According to r2SCAN+rVV10, a shorted capacitor of wurtzite Al0.67Sc0.33N (0001) on Al(111) and under Ru(0001) (8 cation planes thick, ordered alloy with zigzag chains of the rarer cation, fcc Al and hcp Ru strained to fit the film, abrupt single-domain model, polarized away from the top interface, at the interface that the polarization points away from) (remark: not checked against measurements) has an areal density of N(film)–Ru(electrode) contacts of 16.9 per nm², a smallest interatomic separation between film-side N and electrode-side Ru of 2.07 angstrom, a mean interfacial bond length between film N and electrode Ru of 2.30 angstrom, an areal density of Sc(film)–Ru(electrode) contacts of 13.3 per nm², a smallest interatomic separation between film-side Sc and electrode-side Ru of 2.68 angstrom and a mean interfacial bond length between film Sc and electrode Ru of 3.12 angstrom.

According to r2SCAN+rVV10, a shorted capacitor of wurtzite AlN (0001) between Ru(0001) electrodes (8 cation planes thick, hcp Ru strained to fit the film, abrupt single-domain model, with 2/3 N added for each outermost cation at its top interface, polarized toward the top interface, at the interface that the polarization points toward) (remark: not checked against measurements) has an areal density of N(film)–Ru(electrode) contacts of 24.0 per nm², a smallest interatomic separation between film-side N and electrode-side Ru of 1.94 angstrom, a mean interfacial bond length between film N and electrode Ru of 1.99 angstrom, an areal density of Al(film)–Ru(electrode) contacts of 8.0 per nm², a smallest interatomic separation between film-side Al and electrode-side Ru of 2.87 angstrom and a mean interfacial bond length between film Al and electrode Ru of 3.03 angstrom.